First-principles data

We ran LDA on a (010) film of Cs2Se (about 10 Å thick, with Tl for the outermost Cs) and found that its ionization energy is 4.56 eV.

We ran TM on CrAl3 (P63/mmc) and found that its theoretical E_gap is 0.00 eV.

We ran r2SCAN on a (100)-oriented surface of CaMgTaN3 (P21/m) (11.5 Å film) and found that its theoretical minimum direct band gap is 0.885 eV.

When a neutral Zn-site vacancy in Sc4RhZnGa2 (R-3m) (32-atom cell, from the pure elements) is calculated with r²SCAN-L (remark: doubtful: it includes the strain energy of another functional's geometry), the energy of formation is 1.25 eV.

When a neutral Ta-site vacancy (site 3 of 3) in Ta5WAl2C4 (P-3m1) (48-atom cell) is calculated with PBEsol, the near-Fermi-level density of states (DOS, window half-width ≈ 0.4 eV) is 0.362 states/eV per atom.

We ran PET-OMAD-S (machine-learned potential) on a neutral native vanadium interstitial in Ti9VSi6 (P312) (32-atom cell, from the pure elements) and found that its energy of formation is 2.27 eV.

When Al substituting for Zn (site 1 of 3) in Cd3Zn3S5Se (P1) (1 in 6) is calculated with LAK (remark: doubtful: it includes the strain energy of another functional's geometry), the energy of substitution is 1.14 eV.

When a (100)-oriented surface of PdAuSn6Sb2 (C2) (11.6 Å film) is calculated with LDA, the near-Fermi-level density of states (DOS, window half-width ≈ 0.2 eV) is 0.408 states/eV per atom.

When a (010)-oriented surface of MnAl2 (Fddd) (5.9 Å film) is calculated with PET-OMat-S (machine-learned potential), the specific surface energy is 1.87 J/m2.

We ran TM on a (110)-oriented surface of HfPdCuIn (F-43m) (11.3 Å film) and found that its WF is 4.34 eV.

We ran LDA on BaAu2GaAl (Cmme) and found that its near-Fermi-level density of states (DOS, window half-width ≈ 0.4 eV) is 0.552 states/eV per atom.

When a (110)-oriented surface of Li2CdTl (F-43m) (4.8 Å film) is calculated with MACE-MPA-0 (machine-learned potential), the specific surface energy is 0.51 J/m2.